- bixbyite In2O3 (Ia-3), N on O's site next to Sn on In's site, charge +1, spin 1/2, on the In site with 6 O at a mean 2.18 Å, about C1 symmetry, nucleus: In with 5 O at 2.13 to 2.33 Å and 1 N at 2.22 Å, 2.22 Å from the atom with the most spin: PBEsol on HSE06 geometries (remark: the sign means little, as η is near 1) quadrupolar coupling constant CQ of ¹¹⁵In -76.9 MHz